DFT results

Formula  Space group  System  Theory  Computed energy band gap [eV]
In4SbAs2P  Pm, monoclinic  SL with (m, n) = (2, 2)  PBEsol+D3  0.00
TaCo2  Fd-3m  -  HISS  0.00
yttrium lanthanum oxide (YLa3O)  Pm-3m, cubic  -  r2SCAN  0.00
LaCoInGaBi  Pmmm, orthorhombic  SL with (m, n) = (1, 1)  vdW-DF  0.00